Calculations on an O atom (bonded to 3 In; 3.32 Å from the defect) at interstitial H (charge -1; as a hydroxyl; nearest metals In at 2.3 Å, Zn at 2.3 Å, Zn at 2.6 Å, In at 2.7 Å and In at 2.8 Å) in amorphous In-Ga-Zn-O (In:Ga:Zn = 3:1:1) with r²SCAN (remark: such values missed their lab check; a learned potential made the glass; it may ionize in a larger cell; metals trap two of the electrons, and in HSE06 such forms are almost never as stable as charge +1) yield a quadrupole coupling C_Q of ¹⁷O of 4.85 MHz and a field-gradient asymmetry η of 0.50.